Calculated properties

compound & theory & remark & heat of reaction at 298 K (ΔH, negative if exothermic) [kJ/mol] \\
\hline
the gas-phase reaction ZnH(OEt) → ZnH(OH) + C2H4 & ωB97M(2)//PBE0-D3(BJ) & not checked against measurements & 49.8 \\